crystal & system & method & remark & result \\
\hline
B- and P-doped silica glass with B:P:Si = 3:2:14 (simulated as Si28B6P4O75) & reaction P-O + HCl → P-Cl + H-O of one molecule with one P-O bond, mean value for 3 representative bonds & r²SCAN on r²SCAN+rVV10 geometries & the same calculation in r2SCAN+rVV10 missed its lab check on reaction energies; the glass is a bond-switching model & reaction energy (from the free gas and the empty glass, negative if favourable) 0.83 eV \\
the reaction H2* → 2 H* on Ir(111) precovered with 2.5 (Cp) per nm² & 1.61 nm² cell & optB88-vdW//rev-vdW-DF2 & not checked against measurements & reaction energy (each species adsorbed separately) -0.73 eV \\
non-crystalline InGaZnO4 & reaction In-O + HCl → In-Cl + H-O of one molecule with one In-O bond, one 2.09-Å bond chosen as typical, the In under attack bonded to 5 O, the departing O to 1 Ga, 1 Zn and 1 In at 102° and 137° to that bond & PBE0-D3(BJ) on r²SCAN+rVV10 geometries & the same calculation in r2SCAN+rVV10 missed its lab check on reaction energies; a learned potential made the glass; other bonds change too; the search is unsure in glasses with a metal; the molecule falls apart with no barrier; the attacked bond doesn't fully break & reaction energy (from the free gas and the empty glass, negative if favourable) 0.78 eV \\
ZrI4* + AlH2* → AlH2I* + ZrI3* over Al-terminated ZrAl3(110) in the D0_23 structure & - & rev-vdW-DF2 & this method puts whole depositions too far uphill & reaction energy (each species adsorbed separately) 0.03 eV \\
surface reaction HCOOH_ads → HCO_ads + OH_ads on Ru(0001) with an O precoverage of 9.8 × 10¹⁴ atoms/cm² & 1.02 nm² surface supercell & rev-vdW-DF2 & not checked against measurements & reaction energy (each species adsorbed separately) 0.52 eV \\
hydroxylated α-cristobalite SiO2(101) (single silanols, 4.9 OH/nm²) & reaction O-SiH2I* + OH → O-SiHI* + H2O (hydrogen abstraction by a radical; following O-H* + SiH2I2 → O-SiH2I* + HI; the grafted Si is bonded to one O of the surface), 1.63 nm² surface cell & RPBE//r²SCAN+rVV10 & not checked against measurements & reaction energy (from the separated reactants to the separated products) -1.49 eV; reaction energy (from the separated reactants to the separated products, at the best site found) -1.51 eV; reaction energy (from the separated reactants to the adsorbed products, before desorption) -1.70 eV; desorption energy of the gaseous product 0.22 eV \\
bare m-HfO2(-111) surface & etch step F2(g) → F (on 1 Hf) + F (on 2 Hf), with the surface's O-Hf and O-O formed, and Hf-O parted (F2 breaking its F-F bond), surface unit cell of 1.31 nm² & HSE06-D3(BJ)//r²SCAN+rVV10 & not checked against measurements; other bonds change too & reaction energy (from the separated reactants to the product) -3.25 eV \\
non-crystalline GeSe2 & reaction Ge-Se + H2O → Ge-OH + H-Se of one molecule with one Ge-Se bond, one scissile bond of 2.34 Å selected for a low-lying transition state, with 4 Se around the target Ge and 2 Ge around the leaving Se, whose other bond is at 103° to it & r²SCAN on r²SCAN+rVV10 geometries & the same calculation in r2SCAN+rVV10 missed its lab check on reaction energies; a learned potential made the glass & reaction energy (from the free gas and the empty glass, negative if favourable) 0.35 eV \\
step HI* + F* → HF* + I* on Rh(111) with a preadsorbed F coverage of 11.9 nm⁻² & 1.01 nm² surface supercell & RPBE//rev-vdW-DF2 & not checked against measurements; an adsorbed state may be short-lived & reaction energy (each species adsorbed separately) -3.27 eV \\
reaction HiPr-amd* → iPr-amd* + H* on Ni/Si-terminated NiSi(010) (axes b < a < c) & HiPr-amd: N,N'-diisopropylacetamidine, iPr-amd: N,N'-diisopropylacetamidinate & optB88-vdW//rev-vdW-DF2 & not checked against measurements & reaction energy (each species adsorbed separately) -0.39 eV \\
*CH3CH(CH3)N → *CH3C(CH3)N + *H on NiAl(100) (Al-terminated) & - & r²SCAN+rVV10//rev-vdW-DF2 & not checked against measurements & reaction energy (each species adsorbed separately) -0.47 eV \\
loss of one H atom from adsorbed CH3CH2CH2CH to the Pt(111) surface, leaving CH3CH2CH2C* and H* & - & r²SCAN+rVV10//rev-vdW-DF2 & not checked against measurements & reaction energy (each species adsorbed separately) -0.94 eV \\
reaction NiCp(NO)* + H* → Ni(NO)* + CpH* on Ni(111) & - & r²SCAN+rVV10//rev-vdW-DF2 & this method puts whole depositions too far uphill; a ligand is bound by another atom than usual & reaction energy (each species adsorbed separately) 0.68 eV \\
the reaction chain-C6* → CCCCC* + C* on Al/Co-terminated CoAl(110) & chain-C6: a chain of bare carbon atoms & r²SCAN+rVV10//rev-vdW-DF2 & not checked against measurements; the slab's lower magnetic state isn't used & reaction energy (each species adsorbed separately) -0.34 eV \\
CH3C(CH)NCCHN* → CH2C(CH)NCCHN* + H* on Co/Si-terminated CoSi2(110) & - & rev-vdW-DF2 & not checked against measurements & reaction energy (each species adsorbed separately) 0.41 eV \\
the reaction Ru(chd)(CO)* → Ru(chd)* + CO* on Al/Ru-terminated RuAl(110) & chd: 1,3-cyclohexadiene & r²SCAN+rVV10//rev-vdW-DF2 & this method puts whole depositions too far uphill; the slab's lower magnetic state isn't used & reaction energy (each species adsorbed separately) 0.01 eV \\
amorphous Si3N4 substrate covered with NH2 at 4.3 per nm² and NH at 4.3 per nm² & etch step (*N)2(*NH)Si(NH2) + HF(g) + HF(g) → (*N)2(*NH)SiF + HF(g) + NH3(g) (HF replacing NH2, with a second HF as the proton's relay), at the silicon atom originally bound to nitrogen at 1.71, 1.71, 1.81 and 1.85 Å, with the 1.71 Å bond being cleaved, 1.16 nm² slab model & rev-vdW-DF2//r²SCAN+rVV10 & not checked against measurements; its edge-sharing tetrahedra may be unusually reactive; one patch of a glass that a learned potential made; one site of one small amorphous model; the surface is metastable, as it has a lower form & reaction energy (from the separated reactants to the separated products) -0.92 eV \\
CH3CH2I* dissociation to C2H5* + I* on I/Mo(110) with an initial coverage of 5.3 I atoms/nm² & 1.12 nm² surface supercell & RPBE//rev-vdW-DF2 & not checked against measurements; the layer rearranges into a higher form than its reference, and a lower one may exist & reaction energy (each species adsorbed separately) -0.28 eV \\
otherwise clean Si(001)-2×1 in which one Ge atom sits in the nearest like top site that has no bond to the site & reaction SiH2Cl* → SiHCl* + H* (decomposition of an adsorbed fragment; the group's H moves to a surface Si atom that is three or more bonds from its site, and its Si atom bonds to a surface Ge atom that is two bonds from its site) at the two atoms of one dimer (Si-SiH2Cl and Si-Cl), surface cell area 2.36 nm² & r²SCAN+rVV10 & not checked against measurements; a bare dimer is flat rather than buckled in some state; the reference surface relaxed to a lower form & reaction energy -0.37 eV \\
Si(100)-(2×1):F with one F on each dimer atom & etch step (*Ge)2(*GeF)SiF + F(g) → (*Ge)(*GeF)SiF2 + *Ge• (F• breaking the Si-Ge back bond, from the Si side; Ge in place of three of the site's Si neighbours), surface unit cell of 1.18 nm² & HSE06-D3(BJ)//r²SCAN+rVV10 & not checked against measurements; its electronic state is in doubt & reaction energy (from the separated reactants to the product) -3.63 eV \\
reaction Ti(cyclo[CCHCHCHCH])(Cp)* → Ti(Cp)* + cyclo[CCHCHCHCH]* on Si/Ti-terminated Ti5Si3(0001) & - & optB88-vdW//rev-vdW-DF2 & this method puts whole depositions too far uphill; the program warned about an electronic state; an adsorbate's ring lies on the surface, and has nearly left its metal & reaction energy (each species adsorbed separately) 0.05 eV \\
the reaction SiH3CH3* → SiH2CH3* + H* on Ni-terminated δ-Ni2Si(100) (axes b < a < c) precovered with 5.7 Cl per nm² & 1.05 nm² cell & rev-vdW-DF2 & not checked against measurements; the layer rearranges into a higher form than its reference, and a lower one may exist & reaction energy (each species adsorbed separately) -0.15 eV \\
reaction Ti(N(CH3)2)2Cl2* → Ti(N(CH3)2)Cl2* + N(CH3)2* on Si-terminated C49-TiSi2(021) (axes a < c < b) & - & r²SCAN+rVV10//rev-vdW-DF2 & this method puts whole depositions too far uphill & reaction energy (each species adsorbed separately) -0.37 eV \\
OH-covered a-Ta2O5 with 4.7 OH nm⁻² & reaction O-H* + O-Ta(NMe2)4* → (O)2Ta(NMe2)3* + HNMe2 (later ligand exchange; following O-H* + Ta(NMe2)5 → O-Ta(NMe2)4* + HNMe2; the grafted Ta is bonded to one O and one OH of the surface), surface cell area 1.27 nm² & RPBE//r²SCAN+rVV10 & not checked against measurements; one patch of a glass that a learned potential made & reaction energy (to the separated products) -1.35 eV; reaction energy (to the separated products, at the best site found) -1.56 eV; reaction energy (to the adsorbed products, before desorption) -0.93 eV; desorption energy of the gaseous product -0.42 eV \\
CH3C(CH)CH* → CH3C(C)CH* + H* on Al/Cu-terminated θ-CuAl2(101) & - & r²SCAN+rVV10//rev-vdW-DF2 & not checked against measurements; the surface itself rearranges & reaction energy (each species adsorbed separately) 0.03 eV \\
CH2CN(ads) → CH2(ads) + CN(ads) on mixed-terminated (Hf/N) HfN(100) & - & optB88-vdW//rev-vdW-DF2 & not checked against measurements & reaction energy (each species adsorbed separately) 0.63 eV \\
Si36O75H6 model of amorphous SiO2 with a 1:6 OH-to-Si ratio & reaction Si-OH + CH3OH → Si-OCH3 + H2O of one molecule with one Si-OH bond, single typical site, bond length 1.61 Å, target Si coordination: 4 O, leaving O coordination: 1 H and 1 Si, angle to the bond at O: 127° & r²SCAN+rVV10 & this method missed its lab check on reaction energies; the glass is a bond-switching model & reaction energy (from the free gas and the empty glass, with the by-product removed to the gas, negative if favourable) 0.17 eV \\
bare InN(11-20) & reaction In(CH3)3(g) → In(CH3)2* + CH3* (dissociative adsorption; In(CH3)2 goes to the N atom and CH3 to the In atom) at two bonded surface atoms (bare In and bare N), surface cell area 1.40 nm² & HSE06-D3(BJ)//r²SCAN+rVV10 & not checked against measurements & reaction energy (from the separated reactants to the product) -2.33 eV \\
Ge(111) with every top Ge atom bearing a single Cl & etch step (*Ge)GeCl3 + *Ge-Cl → *Ge-*Ge + GeCl4(g), where the two that stay were already bonded before the step (GeCl4 leaving, with a neighbour's Cl; once the site has reacted with 2 HCl), surface unit cell of 1.25 nm² & HSE06-D3(BJ)//r²SCAN+rVV10 & r2SCAN+rVV10 missed its lab check on desorption; includes the strain of a crowded layer & reaction energy (to the separated products) 0.43 eV \\
reaction Ni(CH3CH(CH2)CH3)Cl* → Ni(CH3C(CH2)CH3)Cl* + H* on Al-terminated Ni2Al3(10-11) & - & r²SCAN+rVV10//rev-vdW-DF2 & this method puts whole depositions too far uphill & reaction energy (each species adsorbed separately) -0.15 eV \\
non-crystalline Hf2Si2O5N2 & reaction Hf-O + HCl → Hf-Cl + H-O of one molecule with one Hf-O bond, for cleavage of one typical 2.33 Å bond between the attacked Hf center with 5 O and 3 N ligands and a leaving O shared by 1 Si and 2 Hf at 92 and 100 degrees to that bond & r²SCAN+rVV10 & this method missed its lab check on reaction energies; a learned potential made the glass; other bonds change too; the search is unsure in glasses with a metal; the molecule falls apart with no barrier; includes a lasting rearrangement of the glass & reaction energy (from the free gas and the empty glass, negative if favourable) 0.21 eV \\
dissociation step Mo(NH3)P(PF3)3(ad) → MoP(PF3)3(ad) + NH3(ad) on β-Mo2N(001) with mixed Mo/N termination & - & rev-vdW-DF2 & this method puts whole depositions too far uphill; the program warned about an electronic state & reaction energy (each species adsorbed separately) -0.99 eV \\